Simulation summary

Task: estimate the DFT-LDA result for an α-In2Se3-type monolayer of AlGaSSe2 (Se-Al-S-Ga-Se from the bottom) (the polar form is the one with its fourfold metal below, in the reversed form with its fourfold metal above, on the polar form's lattice) (remark: not checked against measurements).
Answer: total energy referenced to the polar state -386.50 meV per 5-atom cell and electrostatic potential step ΔV (upper minus lower vacuum) 1.872 V

Task: estimate the LAK on r2SCAN geometries result for a Zn atom (bonded to 4 O at 1.94 to 1.99 Å) in amorphous Ga-Zn oxide (Ga:Zn = 1:1) (defect-free, quenched sample 7) (remark: such values missed their lab check; a learned potential made the glass; the sign means little, as η is near 1).
Answer: C_Q(⁶⁷Zn) -6.5 MHz

Task: estimate the r²SCAN result for a Mg_i center in iridium dioxide (P4_2/mnm) (remark: not checked against measurements).
Answer: Mg defect formation energy (reference: elemental bulk Mg) -0.79 eV

Q: What does HSE give for interstitial O near the interface of HfO2/SiO2 on Si0.5Ge0.5(001) strained to Si (0.8 Å into the amorphous SiO2 from interface 1, the upper (001) face of Si0.5Ge0.5 against SiO2, bonded to 2 Si at charge 0, bonded to 2 Si at charge -2) (remark: one site in one model; its rebonding leaves an atom further out short of a bond; not converged with the cell's size; this method missed its lab check)?
A: The (0/-1) charge transition level above the VBM of Si0.5Ge0.5 is 0.55 eV, the (0/-1) charge transition level below the CBM of Si0.5Ge0.5 is 0.18 eV, the (0/-1) charge transition level above the VBM of amorphous SiO2 is 4.98 eV, the separation between the amorphous SiO2 conduction-band edge and the 0/-1 trap level, E_C − E_t is 2.49 eV, the (0/-1) charge transition level above the VBM of amorphous HfO2 is 4.26 eV and the separation between the amorphous HfO2 conduction-band edge and the 0/-1 trap level, E_C − E_t is 1.29 eV.

Task: estimate the r2SCAN+rVV10 result for the etch step SOCl2(g) → 2 Cl (each on 1 Si) + SO (on 1 C and 1 Si) (SOCl2 breaking its S-Cl bond) on bare 4H polytype SiC(11-20) (1.07 nm² supercell).
Answer: ΔE_ZPE for the reaction, from isolated reactants to product 0.02 eV

Q: What does r2SCAN+rVV10 give for polar orthorhombic (Pca21) Hf0.5Zr0.5O2 with Sc on 3.12% of the cation sites and P on 3.12% of the cation sites (stress-free, one quasi-random Hf15Zr15ScPO64 cell, lowest unconstrained path found for polarization reversal in 32 formula units)?
A: The volume per cation site (TS) is 33.72 Å^3 and the computed electronic band gap (at the transition state) is 4.5 eV.

Q: What does r2SCAN+rVV10 give for the etch step (*Ge)2(*GeH)Ge(OCH3) + HF(g) → (*Ge)2GeF(OCH3) + *GeH2 (HF breaking the Ge-Ge dimer bond) on Ge(100)-2×1 with the dangling bond of every dimer atom saturated by one H (cell area 1.28 nm²) (remark: so low a frequency is only rough)?
A: The TS imag. freq. (lower limit) is 147 1/cm.

Q: What does DFT-LDA give for monoclinic P21/c HfO2 co-doped with Sc (12.5%) and Mo (6.25%) on the cation sublattice (relaxed lattice parameters and positions (zero stress), one Hf26Sc4Mo2O64 SQS, no configurational averaging) (remark: not checked against measurements)?
A: The total energy relative to the ferroelectric orthorhombic phase (Pca21) is -56.9 meV per formula unit.

Q: What does GGA-PBEsol give for polar orthorhombic (Pca21) ZrO2 with La on 6.25% of the cation sites and compensating vacancies on 1.56% of the O sites (biaxially strained (+2%) (111) film, single Zr30La2O63 SQS, coherent polarization reversal through the tetragonal structure) (remark: the same calculation in r2SCAN+rVV10 missed its lab check; the tetragonal structure is distorted; real films switch at far lower fields)?
A: The forward intrinsic coercive field (maximum-slope estimate from the switching path) is 14.8 MV/cm and the intrinsic switching field from the maximum slope of the energy path, backward is 4.4 MV/cm.

Q: What does GGA-PBEsol give for a cluster of 3 Ag atoms on W(110) precovered with 0.5 ML of O at threefold sites in a (2×1) pattern (lowest total energy among the structures sampled, no cluster-surface reaction) (remark: the same calculation in r2SCAN+rVV10 missed its lab check)?
A: The island binding energy per atom with respect to well-separated adatoms (> 0 if bound) is 0.17 eV, the detachment energy of one atom to an isolated adatom is 0.27 eV, the energy per atom relative to the bulk metal is 0.46 eV and the E_b/n relative to isolated gas-phase atoms (positive = bound) is 2.63 eV.

Task: estimate the RPBE-D3//r2SCAN+rVV10 result for Cl2 on fluorinated anatase TiO2(101), 5.2 terminal + 5.2 bridging F per nm² (molecular adsorption, coverage 0.86 nm⁻²) (remark: not checked against measurements).
Answer: adsorption energy, defined as E(adsorbate/surface) − E(surface) − E(free adsorbate) -0.20 eV

Task: estimate the LAK on r2SCAN geometries result for a Ga atom (bonded to 4 O; 3.44 Å from the defect) at interstitial H (charge -1; as a hydroxyl; nearest metals Ga at 2.3 Å, Zn at 2.4 Å, In at 3.0 Å, Ga at 3.1 Å and In at 3.1 Å) in In-Ga-Zn oxide (amorphous, 1:1:2 metal atomic ratio) (remark: such values missed their lab check; a learned potential made the glass; it may ionize in a larger cell; metals trap two of the electrons, and in HSE06 such forms are almost never as stable as charge +1).
Answer: C_Q(⁷¹Ga) 13.9 MHz